Calculated properties

At the DFT-HSE06 level, CaLa3Pt2Si2 (Cm) (remark: doubtful: it includes the strain energy of another functional's geometry) shows a relative energy vs. Pm ordering of 5.232 meV per atom. According to DFT-PBEsol, tetragonal Sc4MoIr3 (I4/mmm, No. 139) (remark: doubtful) has a spin polarization near the Fermi level of -16.49 % and a highest spin moment of any atom of 0.453 μB. According to SCAN+rVV10, trigonal Nb2Mn (P-3m1, No. 164) has a density of electronic states g(E) within roughly 0.2 eV on either side of the Fermi level of 0.729 states/eV per atom. According to DFT-PBEsol, tetragonal RuIrNi4Al2C (P4/mmm, No. 123) (uniaxial strain ε = +2.4% along [110]) has an average volume per atom of 11.6 Å³ per atom. According to rMS-RPBEl, RhCo2Ni (Pmm2) (+1.5% biaxial strain in the (001) plane) has a net magnetization of 1.29 μB/atom. According to r2SCAN+D3(BJ), rhombohedral BiSnPS6 (R3, No. 146) has an average volume per atom of 21.8 Å³ per atom. According to HSE06+D3, C24H18N6 (P-1) (+2.4% biaxial strain in the (010) plane) has a longest H–neighbour distance in the first coordination sphere of 1.093 angstrom. At the DFT-PBEsol level, trigonal SrScIr2Ga2 (P-3m1, No. 164) (remark: without LO-TO splitting) shows a highest-frequency Γ mode without LO–TO splitting of 256 cm^-1. At the rev-vdW-DF2 level, Cs3RbBr4 (Im-3m) shows a lowest ω_opt(Γ) (< 0 if imaginary) of 35.08 cm^-1. At the DFT-HSE06 level, rhombohedral WAl5 (R32, No. 155) (-1% biaxial strain parallel to (10-10)) shows a theoretical Eg of 0.00 eV. At the PBEsol+DMFT level, Ba2VO3H (Immm) shows a theoretical Eg of 0.70 eV. At the PET-OMat-S+D3(BJ) (machine-learned potential) level, gray arsenic (R-3m, No. 166) (-2.4% biaxial strain parallel to (0001)) (remark: doubtful: it relaxed to a cell whose proportions differ from the given one's by over 8%; without LO-TO splitting) shows a highest-frequency Γ mode without LO–TO splitting of 258 cm^-1. In the lab, unstrained As (A7, R-3m) shows a highest zone-centre phonon of 257 cm⁻¹ (A1g mode, approximate, Raman spectroscopy). At the DFT-r2SCAN level, tetragonal NbPd2Al (P4/mmm, No. 123) shows an average volume per atom of 15.1 Å³ per atom. According to r2SCAN+rVV10, Hg5ZnSTe5 (P3m1) has a formation energy from the elements of -0.20 eV per atom. According to DFT (LDA), trigonal ordered Na0.5Li0.5NbSe2 (P-3m1, No. 164) has a theoretical smallest direct gap of 1.336 eV. According to r2SCAN+SOC, orthorhombic AuCu2GaTe4 (Fmm2, No. 42) has a theoretical Eg of 0.00 eV. At the DFT (LDA) level, NiGeS3 (P-31m) shows a net magnetization of 0.00 μB/atom. At the WC level, hexagonal Cs2NbVS4 (P-6m2, No. 187) (remark: doubtful: it includes the strain energy of another functional's geometry) shows a formation energy from the elements of -1.07 eV per atom. At the DFT-PBEsol level, rhombohedral ordered Sn1.5Ge1.5C (R3m, No. 160) shows a density of electronic states g(E) within roughly 0.2 eV on either side of the Fermi level of 0.315 states/eV per atom. At the DFT (LDA) level, cubic Mo7Ni (Im-3m, No. 229) (with the lattice vectors of Ta7Ni) shows a density of electronic states g(E) within roughly 0.2 eV on either side of the Fermi level of 0.995 states/eV per atom and a highest spin moment of any atom of 0.000 μB. According to DFT-r2SCAN, hexagonal Zr2Cr2AlC3 (P6_3/mmc, No. 194) has a density of electronic states g(E) within roughly 0.4 eV on either side of the Fermi level of 0.306 states/eV per atom, a spin polarization near the Fermi level of 30.28 % and a highest spin moment of any atom of 2.225 μB. At the PET-OMat-S (machine-learned potential) level, tetragonal NbAu (P4/mmm, No. 123) (+1% biaxial strain parallel to (001)) shows an average volume per atom of 17.9 Å³ per atom. At the DFT-HSE06 level, orthorhombic Li9BiSb2 (Immm, No. 71) (-1.5% biaxial strain parallel to (001)) shows an average volume per atom of 17.2 Å³ per atom. According to DFT-r2SCAN, Fe7Co2Al3 (C2/m) (remark: doubtful: it includes the strain energy of another functional's geometry) has an energy relative to the Immm ordering with 67% unlike pairs of -69.41 meV per atom. At the MACE-MPA-0 (machine-learned potential) level, monoclinic BaSnSb2O8 (C2/m, No. 12) shows an isotropic shear modulus μ (Hill approximation) of 20.53 GPa, a Young's modulus E in the Hill approximation of 51.34 GPa, a Voigt-Reuss-Hill Poisson ratio ν_VRH of 0.251, a longitudinal wave speed cL in a polycrystal of 3.525 km s⁻¹, an isotropic aggregate VS of 2.034 km s⁻¹ and a Debye temperature (elastic) of 258.9 K. According to DFT-PBEsol, ZrMo3 (Fm-3m) has an average volume per atom of 16.4 Å³ per atom. At the DFT-PBEsol level, Co2Pd2GaSb (P-6m2) shows a density of electronic states g(E) within roughly 0.2 eV on either side of the Fermi level of 0.771 states/eV per atom. According to DFT-HSE06, CdSnBe2Te4 (C2) has a R at 589 nm of 43.75 %, a 589 nm refractive index of 4.670, an extinction coefficient k at 589 nm of 1.029, a 193 nm refractive index of 1.470 and an extinction coefficient k at 193 nm of 2.490. According to MACE-MPA-0 (machine-learned potential), trigonal SnMo3Se2Te6 (P3m1, No. 156) (remark: doubtful: it includes the strain energy of another functional's geometry) has a formation energy from the elements of -0.25 eV per atom. At the r2SCAN+rVV10 level, triclinic SnC2N2Se2 (P-1, No. 2) shows a hole eff. mass (directional harmonic avg.) of 0.642 mₑ. At the rigid-ion Morse (force field) level, monoclinic Ti3SnO8 (P2, No. 3) (uniaxial strain ε = +1.5% along [100]) shows an energy relative to the unstrained structure of 1.922 meV per atom and an applied uniaxial stress (σ > 0 for tension) of 3.826 GPa. According to DFT-r2SCAN, rhombohedral CaYSeS (R3m, No. 160) has a density of electronic states g(E) within roughly 0.2 eV on either side of the Fermi level of 0.349 states/eV per atom and an average vF of 6.270 10⁵ m/s.